Calculated properties

Formula & Symmetry & Case & Method & ħω_p (Drude) [eV] \\
\hline
Pt2Ge & Fm-3m & - & r2SCAN, from the optical spectrum & 6.31 \\
Cu$_3$Se$_2$ & P$\bar{4}$2$_1$m, no. 113 & wavelength: 633, thickness: 200 & r2SCAN, from the optical spectrum & 2.20 \\